formula	space group	system	functional	remark	result	experiment
Li4Ge2S5O	Cm, No. 8	-	DFT-PBEsol	-	electron effective mass m* 0.37 m0	-
NiSeO4	Cmcm	-	PBEsol+U	not the ground state	magnetic moment 0.33 μ_B/atom	-
C5H5BrIN	P21/m, No. 11	-	HSE06+D3	-	V/N 14.9 Å^3/atom	-
CrFrF6	R-3m, No. 166	spins ferromagnetic	vdW-DF2	doubtful: the average over energy may be far from the value at the Fermi level itself, and can even change the other way	DOS near EF (about ±0.4 eV) 0.521 states/eV per atom	-
rhombohedral bismuth telluride	R-3m, No. 166	-	r2SCAN+D3(BJ)	-	direction-averaged hole mass mh (harmonic mean) 0.165 m0	hole mass = 0.21 m_e (300 K)
CdCaPH	P63mc, No. 186	+2% biaxial strain in the (0001) plane, other dimensions held	hybrid DFT (HSE06)	-	computed energy band gap 1.97 eV	-
Ti2SiGe	Pmmm, No. 47	-	PET-OMat-S (machine-learned potential)	-	V/N 15.5 Å^3/atom	-
Sc2Se2Te	R3m	-	M08-HX	-	computed lowest direct band-gap energy E_dir 4.152 eV	-
NbNa3O8	I-42m, No. 121	-	DFT-PBEsol	-	lowest zone-center optical phonon frequency (negative if imaginary) -54.09 cm-1; orientationally averaged electronic relative permittivity εr,∞ 2.885; n∞ (orientational average) 1.698	-
CdScRhPt	F-43m	-	DFT (r2SCAN)	-	ΔHf -0.82 eV/atom	-
AlB4N5	Imm2, No. 44	-	DFT-PBEsol	-	computed lowest direct band-gap energy E_dir 3.096 eV	-
InY3Mg2	P-3m1, No. 164	-	DFT (r2SCAN)	-	DOS near EF (about ±0.2 eV) 0.792 states/eV per atom; arithmetic mean of the Voigt and Reuss shear moduli 32.27 GPa; aggregate Young's modulus Y (VRH) 80.07 GPa; second-order elastic constant C11 111.3 GPa; second-order elastic constant C12 29.32 GPa; second-order elastic constant C13 15.25 GPa	-
MoMnFeGa	F-43m	-	TM	-	V/N 12.3 Å^3/atom	-
MnCu4Si2S7	C2, No. 5	-	DFT (r2SCAN)	doubtful	direction-averaged hole mass mh (harmonic mean) 0.621 m0	-
ScKFr2Cl6	Fm-3m, No. 225	-	TPSSh	-	computed lowest direct band-gap energy E_dir 5.225 eV; median of the energy distribution of optical transitions 11.39 eV	-
Au5CaGe2	Immm, No. 71	-	DFT-PBEsol	-	DOS near EF (about ±0.2 eV) 0.325 states/eV per atom	-